DFT results

Task: estimate the HSE06 result for tetragonal ordered BeTe₀.₅Se₀.₅ [I4̄2d, tetragonal].
Answer: calculated minimum direct band gap 2.93 eV

Q: What does HSE06 give for monoclinic Gd₂HgO₄ [C2/m, monoclinic]?
A: The calculated minimum direct band gap is 3.78 eV and the calculated Eg (with SOC) is 3.71 eV.

Q: What does HSE06 give for vacancy-ordered double perovskite rubidium hexabromostannate [Fm3̄m, cubic]?
A: The calculated minimum direct band gap is 2.35 eV and the calculated Eg (with SOC) is 2.24 eV.

Q: What does HSE06+D3 give for tetragonal PbTe₃ [P4̄2₁m, tetragonal]?
A: The calculated minimum direct band gap is 0.48 eV, the calculated Eg (with SOC) is 0.00 eV, the crystallographic density Dx is 8.28 g/cc and the ΔE vs. competing phases is 100 meV/atom.

Q: What does HSE06 give for orthorhombic ordered InAs₀.₂₅P₀.₇₅ [Amm2, orthorhombic]?
A: The calculated minimum direct band gap is 1.04 eV and the calculated Eg (with SOC) is 0.98 eV.

Task: estimate the HSE06 result for SrCaSi [Pnma].
Answer: calculated minimum direct band gap 0.86 eV and calculated Eg (with SOC) 0.85 eV

Q: What does HSE06 give for triclinic Pr₃Re₂O₉ [P1̄, triclinic] (remark: 4f levels left out)?
A: The calculated minimum direct band gap is 1.32 eV.

Q: What does HSE06 give for Mg3MnTe4 [P-4m2]?
A: The calculated minimum direct band gap is 3.34 eV and the calculated Eg (with SOC) is 3.14 eV.